Task: estimate the DFT-r2SCAN result for ordered Ge₀.₄₃₇₅Si₀.₅₆₂₅ (space group Pm).
Answer: electron effective mass at 5° from the a axis 0.25 m_0, electron effective mass along b 0.31 m_0 and electron mass 5° off the ab-plane normal 0.39 m_0